DFT results

Compound & System & Functional & Remark & Result \\
\hline
bare Ru(0001) & reaction TaCl5 → TaCl4* + Cl* at a full inhibitor layer of aniline (bound by aniline → C6H6N* + ½ H2; 1.9 per nm²), less one molecule per cell,, 1.57 nm² cell & rev-vdW-DF2//r2SCAN+rVV10 & not checked against measurements & saddle-point energy relative to the isolated reactants -3.23 eV; transition-state energy relative to the adsorbed state 0.33 eV; change in transition-state energy due to the inhibitor (inhibited − uninhibited, most favorable site on each) 0.11 eV; ΔE$_{rxn}$ (separated reactants → adsorbed products) -4.08 eV \\
amorphous Al2O3 with 7.2 OH per nm² & reaction O-H* + MoO2Cl2 → O-MoO2Cl* + HCl at a full inhibitor layer of methanethiol (bound by MeSH + OH* → CH3S* + H2O; 4.5 per nm²), 1.11 nm² cell & rev-vdW-DF2//r2SCAN+rVV10 & not checked against measurements; one patch of a glass that a learned potential made; the slab has a lower form & saddle-point energy relative to the isolated reactants 0.44 eV; transition-state energy relative to the adsorbed state 1.43 eV; ΔE$_{rxn}$ (separated reactants → adsorbed products) -0.29 eV; reaction energy to the fully separated products, referenced to the separated reactants 0.01 eV \\
W(110) (clean surface) & reaction HfCpCl3 → Hf(C5H5)Cl2* + Cl* (HfCpCl3 = trichloro(cyclopentadienyl)hafnium) at a full inhibitor layer of acetylacetone (enol) (bound by Hacac → C5H7O2* + ½ H2; 2.7 per nm²), less one molecule per cell,, simulation cell cross-section 1.48 nm² & optB88-vdW//r2SCAN+rVV10 & not checked against measurements & saddle-point energy relative to the isolated reactants -1.81 eV; transition-state energy relative to the adsorbed state 0.33 eV; ΔE$_{rxn}$ (separated reactants → adsorbed products) -1.96 eV \\
a-SiO$_{2}$ with an OH site density of 4.1 sites/nm² & reaction O-H* + HfCp(NMe2)3 → O-Hf(C5H5)(NMe2)2* + HNMe2 (HfCp(NMe2)3 = (cyclopentadienyl)tris(dimethylamido)hafnium) at a full inhibitor layer of trimethoxy(phenyl)silane (bound by SiPh(OMe)3 + H* → SiC8H11O2* + CH4O; 2.1 per nm²), simulation cell cross-section 1.45 nm² & rev-vdW-DF2//r2SCAN+rVV10 & not checked against measurements; an unconfirmed saddle; one patch of a glass that a learned potential made; the slab has a lower form & saddle-point energy relative to the isolated reactants 0.52 eV; transition-state energy relative to the adsorbed state 1.20 eV; change in transition-state energy due to the inhibitor (inhibited − uninhibited, most favorable site on each) 1.98 eV \\